Within HSE06 ΔSCF on r²SCAN+rVV10 geometries, a Cl atom (bonded to P) of intact adsorbed PCl3 on HfO2(-111) (monoclinic, hydroxylated, 2.3 terminal OH nm⁻² + 2.3 bridging OH nm⁻²) (adsorbate coverage of 0.76 per nm²) (remark: not checked against measurements; at best metastable, as a reacted form is lower) is found to have a core-level Cl 2p3/2 binding-energy shift (relative to Cl bonded to P in gaseous PCl3) of -1.10 eV.